Simulation summary

Crystal & Symmetry & Case & Functional & Remark & Result \\
\hline
thermal ALD of tungsten films on W(110) from WOF4, with HCHO as the second reactant & - & doses: 10 Pa for 2 s then 100 Pa for 10 s, with 5 s purges & a mean-field microkinetic model on r2SCAN+rVV10//rev-vdW-DF2 (worse than guessing on published processes) & this model missed its lab check; saturation is unsure, as dense layers rebuild the surface; no growth of W, with solid C favoured; that may be false, as this functional puts deposition too far uphill; the outcome rests on a by-product's vapour pressure, which is very unsure & net growth per cycle (GPC) of W at 200 °C 0.00 atoms/nm² \\
amorphous Al2O3 between Mo(110) electrodes with 6.2 more O per nm² & - & Al atom (bonded to 4 O at 1.76 to 2.04 Å and 1 N at 1.85 Å; bonded to the added N; 2.6 Å into the amorphous Al2O3 from the electrode's outer plane) at N on O's site (1.0 Å outside the electrode's outer plane) in a stack & PBEsol ΔSCF on r2SCAN geometries & atoms' shifts narrowly missed their lab check; one small model of the interface; the stack has a lower, rebuilt form; includes a wider rearrangement of the stack; atoms move off their sites; the shift's zero is unsure by a few tenths of an eV; the frozen core made Al's shifts 12% off in test molecules & Al 2p XPS chemical shift from the mean binding energy 3–5.5 Å from the metal electrode in defect-free amorphous Al2O3 -1.14 eV; Al 2p binding energy shift due to initial-state effects, taking as reference the mean line 3 to 5.5 Å from the metal in the defect-free amorphous Al2O3 layer -0.69 eV; Al 2p core-level shift due to final-state effects, taking as reference the mean line 3 to 5.5 Å from the metal in the defect-free amorphous Al2O3 layer -0.45 eV \\
reaction Cu(hfac)2* + H* → Cu(hfac)* + Hhfac* on Al/Cu-terminated η2-CuAl(001) (axes b < c < a) & - & Hhfac: hexafluoroacetylacetone (enol), hfac: hexafluoroacetylacetonate & r2SCAN+rVV10//rev-vdW-DF2 & this method puts whole depositions too far uphill & reaction energy E_rxn, non-interacting separate adsorbates -1.18 eV \\
α-quartz SiO2 & - & (S_O + O_i) complex, charge -1, spin 1/2, about C1 symmetry, nucleus: O with 2 Si at 1.59 to 1.77 Å, part of the defect, 2.4 Å from the atom with the most spin & PBEsol on HSE06 geometries & this charge is never the stable one & isotropic hyperfine parameter a for ¹⁷O -30.4 MHz; ¹⁷O anisotropic hfi parameter (A∥ − a)/2 -34.3 MHz; Voronoi spin population of the atom 0.206 electrons \\
clean Ge(100)-p(2×2) with buckled dimers & - & C atom (bonded to H and 2 C, and to Ge of the surface) of intact adsorbed MgCp2, adsorbed at an areal density of 0.78/nm² & r2SCAN+rVV10 & partly dissociated, with a bond stretched by over 18% & r(C-H) 1.09 Å; C–C bond length 1.46 Å; length of the C-Ge bond to the substrate 2.13 Å; height relative to the topmost heavy atom of the surface before adsorption 1.6 Å \\
AlSb & F-43m & substitutional Cu on the Al site at the Sb-core 30° Shockley partial, Burgers vector 1/6⟨112⟩, line along ⟨110⟩, glide plane (111), core structure: glide set, with its core atoms paired along the line, one defect per 17.5 Å of line & r2SCAN & - & nearest-neighbor distance of Cu in bulk, q = -2 2.54 Å; Lowdin charge of Cu, bulk defect in charge state -2 0.65 e \\
C2H5(ads) on RuAl(110) with Al/Ru termination & - & - & RPBE//rev-vdW-DF2 & the same calculation in rev-vdW-DF2 missed its lab check & formation energy relative to CH4(g) and H2(g) 1.69 eV \\
polar orthorhombic (Pca21) ZrO2 with Al on 12.5% of the cation sites and compensating vacancies on 3.12% of the O sites, with the dopants filling adjacent cation planes in turn, normal to the polar phase's c axis & - & stress-free, Zr28Al4O62 cell & HSE06 & not checked against measurements; the polar phase is strongly distorted & cell parameter a 5.264 Å; unit-cell dimension along the b axis 5.029 Å; c 5.047 Å \\
a-In–Ga–Zn–O with cation ratio In:Ga:Zn = 1:3:6 & - & 14 O atoms (those within 4 Å of the defect) at an O vacancy holding two H (charge 0; as two H on metals; the missing O was bonded to 2 Ga and 1 Zn; nearest metals Ga at 1.8 Å, Ga at 1.9 Å, Zn at 2.5 Å, Ga at 2.6 Å and Zn at 3.2 Å) & r2SCAN & not checked against measurements; a learned potential made the glass & mean O 1s binding energy shift in the initial-state approximation, relative to the same atoms without the defect 0.08 eV \\
aqueous [WO3(C6H5O3)(OH)]²⁻ & - & distorted octahedral, singlet, ligand bound by 1 carbonyl O and 1 phenolic O; ligand, in any protonation state: maltolate & ωB97M-V/SMD//B3LYP-D4 with no outer waters & - & E_HOMO -8.073 eV; LUMO level (possibly a diffuse orbital) 0.673 eV; continuum solvation energy -963.4 kJ mol⁻¹; molecular dipole moment referenced to the center of mass 21.84 D \\
bare Ni(111) & - & ordered monolayer of the alkyne C8H6 (R-C≡CH → RCC* + ½ H2, R = phenyl), 3.21 molecules per nm², 1 per cell & r2SCAN+rVV10 on rev-vdW-DF2 geometries & not checked against measurements; uncertain by about 0.2 μB & change in the ferromagnetic slab's spin magnetic moment on monolayer formation -1.2 μB per molecule \\
zinc-doped BAs (F-43m) with a dopant concentration of 5.7×10²⁰ atoms/cm³ (1.56% of the boron replaced) & - & periodic dopants in charge state q = 0, undoped lattice parameters from r2SCAN, w/o SOC & LAK on r2SCAN geometries & not checked against measurements & number of free holes per dopant atom 1 \\
HfO2 & Pca2_1 & (Al_Hf + Al_Hf) complex, charge -1, spin 1/2, about C1 symmetry, nucleus: Hf with 7 O at 2.03 to 2.30 Å, 2.2 Å from the atom with the most spin & PBEsol on HSE06 geometries & this charge is never the stable one; the electron may be partly the host's own; the isotropic part lacks core polarization & isotropic hyperfine coupling constant of ¹⁷⁷Hf -8.82 MHz; ¹⁷⁷Hf anisotropic hyperfine parameter b (A∥ = a + 2b) -0.24 MHz \\
hexagonal La2O3 & P-3m1 & Al on La's site next to Y on La's site, charge +1, spin 1/2, about C1 symmetry, nucleus: La with 7 O at 2.33 to 3.17 Å, 3.17 Å from the atom with the most spin & DD-PBE0 on HSE06 geometries & a lower, rearranged state exists; the isotropic part lacks core polarization & isotropic hyperfine constant a_iso of ¹³⁹La -8.55 MHz; lanthanum-139 axial hyperfine parameter b (with A∥ = a + 2b) 2.02 MHz \\
Al8SbAs7 & F-43m & point defect Mn_Al, site 16e of an ordered alloy, neighbours 3×As and 1×Sb, ⟨d⟩ = 2.49 Å & r2SCAN & - & nearest-neighbor Mn-As distance (charge state 0) 2.46 Å; off-center displacement of Mn (charge state 0) 0.16 Å; nearest-neighbor Mn-As distance (charge state -1) 2.49 Å; off-center displacement of Mn (charge state -1) 0.16 Å \\
TaN & P-62m & Bi migration by the vacancy mechanism, on Ta's site, paired with a vacancy of Ta & optB86b-vdW on r2SCAN geometries & not checked against measurements; activation energies built on it missed their lab check & activation energy for migration in the [001] direction 4.71 eV; upper bound on the migration barrier for three-dimensional diffusion 6.23 eV; highest saddle-point energy for solute jumps, relative to the most stable solute–vacancy pair 0.39 eV \\
WC & P-6m2 & freestanding 1.28-nm-thick (0001)-oriented thin film, 9 atomic layers, W-terminated on both sides, ordered N adlayer of 6.8 atoms/nm² on the top surface & RPBE on rescaled r2SCAN geometries & this method missed its lab check on elements' work functions & average work function of the top and bottom surfaces 5.28 eV \\
Si2H6* → 2 SiH3* on Cl-precovered Mo(321) (7.2 Cl/nm²) & - & slab area 1.11 × 10⁻¹⁴ cm² per cell & RPBE//rev-vdW-DF2 & the layer rearranges into a higher form than its reference, and a lower one may exist; an adsorbed state may be short-lived; it may split as it lands; only an estimate, as no saddle converged; the reactant is unbound in this method, so this means little & activation energy from the adsorbed reactant 0.23 eV \\
gas-phase reaction Mo(CO)5(NMe3) → Mo(CO)4(NMe3) + CO & - & - & a collision-limit estimate on ωB97M-V//PBE0-D3(BJ) & not checked against measurements & common logarithm of an upper bound on the high-pressure-limit rate constant in s⁻¹ at 200 °C 2.8 \\
bare TiN(100) & - & Br atom (in Br3Si; bonded to Si, and to Ti of the surface; one of 2 alike) of reacted SiBr4 (split into Br3Si (on Ti) and Br (on Ti)), coverage 0.86 per nm² & PBEsol ΔSCF on r2SCAN+rVV10 geometries & its lab check passed, but had no case like this; other products may be lower & Br 3d5/2 core-level binding energy (CLBE, Fermi-level reference, aligned to one measured peak) 69.80 eV \\
diamond-cubic Ge (Fd-3m) with 3.12% of its atoms replaced by V (1.4×10²¹ cm⁻³) & - & periodic array of neutral dopants, at the undoped r2SCAN lattice, conduction band edge taken at L & r2SCAN & not checked against measurements & Δ(E_V − E_F) due to SOC for the undoped host with rigid bands at the same hole concentration p 0.092 eV \\
InGaZnO4 & P2/m & (Li_Zn + Li_Zn) complex, Ga and Zn arranged in rows, -1 charge state, total spin 1/2, symmetry close to Cs & HSE06 & - & total spin population on the Ga atoms -0.01 electrons; total spin population on the In atoms 0.00 electrons; total spin population on the Li atoms -0.01 electrons; total spin population on the O atoms 1.02 electrons; total spin population on the Zn atoms 0.00 electrons \\
Cu2Al3 & P-3m1 & freestanding 0.48-nm-diameter nanowire oriented along the [10-10] direction, wire stoichiometry Al5Cu4, 9 atoms in the 1D unit cell, temperature 300 K, axial current flow & RPBE on rescaled r2SCAN geometries & not checked against measurements; partly reconstructed from the ideal cut & ballistic quantum conductance at ΔE_F = -0.2 eV 2.97 G₀; ballistic quantum conductance at ΔE_F = -0.1 eV 2.06 G₀; ballistic quantum conductance at ΔE_F = +0.1 eV 2.01 G₀; ballistic quantum conductance at ΔE_F = +0.2 eV 2.45 G₀ \\
homogeneous gas-phase protolytic reaction between SiBr2(OCH3)2 and CH3OH producing SiBr(OCH3)3 and HBr & - & - & ωB97X-D3(BJ) & - & entropy of reaction at 298 K and 1 bar -15.9 J/(mol K); ZPE correction to ΔH_rxn -9.2 kJ mol⁻¹ \\